Simulation summary

We ran RPBE on BaNi30N6 [Cmmm] (remark: on (001)) and found that its potential of zero charge in RPBE is -1.90 V and its double layer's capacitance in RPBE is 10.2 μF/cm². When AlBeNaTe<sub>3</sub> [Cc] is calculated with r2SCAN+rVV10, the magnetic moment is 0.00 μB per atom.